Simulation summary

formula; symmetry; system; method; remark; top zone-centre optical mode [1/cm]
Ba2WO4; I4/mmm; -; SevenNet-l3i5 (machine-learned potential); "doubtful: it relaxed to a cell whose proportions differ from the given one's by over 8%; without LO-TO splitting"; 638
monoclinic KTlTeSe4; #8; -; PBEsol; without LO-TO splitting; 233
tetragonal TiPtAg; #129; -; MACE-MPA-0 (machine-learned potential); without LO-TO splitting; 208
orthorhombic Ir5Si; #65; -; HSE06; without LO-TO splitting; 267
HfZr4; Immm; +2% biaxial strain in the (010) plane, other dimensions held; PET-MAD-S 1.6 (machine-learned potential); without LO-TO splitting; 167
rhombohedral ordered Cd0.4Zn0.6S0.2Te0.8; #160; -; PET-OMAD-S+D3(BJ) (machine-learned potential); without LO-TO splitting; 313
orthorhombic BaHgSe2; #38; +2% [100] uniaxial strain; PBEsol; without LO-TO splitting; 231
cubic Hf2PdGa; #225; -; PET-MAD-S 1.6 (machine-learned potential); without LO-TO splitting; 178
orthorhombic KLi2As; #59; -; PBEsol; without LO-TO splitting; 442
NaYBi2O6; R3; on the lattice of NaScBi2O6; PBEsol; without LO-TO splitting; 558
monoclinic ordered Mg0.5Cd0.5HOF; #6; -; PBEsol; without LO-TO splitting; 3392
hexagonal CuZn2Al6; #189; -; PBEsol; without LO-TO splitting; 300
rhombohedral ordered CdS0.5Te0.5; #166; under 2 GPa pressure; rVV10; without LO-TO splitting; 191
tetragonal SrCa2Cu; #99; -; PBEsol; without LO-TO splitting; 169
CdI2-type PdTe2; -; +2% strain along [11-20], no Poisson relaxation; r²SCAN; without LO-TO splitting; 174
monoclinic ordered Sc0.5In0.25Ga0.25N; #10; -; r²SCAN; without LO-TO splitting; 665